Calculated properties

formula & system & functional & remark & result \\
\hline
hydrolytic cleavage of the silicon–oxygen bond of the SiO2 model compound Si(OSiH3)3-OH facilitated by aqueous NH3 & 3 extra explicit H2O, [etchant] = 1 M, associative pathway & r2SCAN-D4/SMD//B3LYP-D4 & this method missed its lab check & reactant-complex free energy at 25 °C, referenced to the free reactants -1.2 kJ/mol; first transition-state free energy referenced to the reactants at infinite separation (silicon–oxygen bond formation, 25 °C) 56.5 kJ/mol; ΔG(INT1, adduct) at 25 °C relative to separated reactants 40.1 kJ/mol; relative Gibbs energy of the adduct INT2 (25 °C, separated reactants as zero) 28.3 kJ/mol; ΔG‡ for H transfer via TS3 measured from the separated reactants at 25 °C 44.5 kJ/mol; G(TS4) − G(separated reactants) for Si-O cleavage at 25 °C 53.7 kJ/mol \\
β-Si3N4(0001) surface with 6.0 NH2 and 6.0 NH groups per nm² & Ni atom (in C5H5Ni; bonded to 2 C, and to 3 N of the surface) of the adsorbed product of the step N-H* + NiCp2 → N-Ni(C5H5)* + CpH, at a coverage of 0.67/nm² & r2SCAN+rVV10 & the product may have lower forms & shortest Ni–C bond length 2.09 Å; longest Ni-C bond distance 2.31 Å; shortest Ni–N bond length to the surface 1.88 Å; d_max(Ni–N) to the surface 1.95 Å; height above the topmost non-hydrogen atom of the adsorbate-free surface 0.1 Å \\